Simulation summary

| formula | space group | functional | remark | mixing enthalpy with respect to I4/mmm ZrTiAs and I4/mmm ZrVAs [meV per atom] |
|---|---|---|---|---|
| Zr$_{2}$TiVAs$_{2}$ | Immm | r2SCAN+D3(BJ)-ATM | doubtful | -18.13 |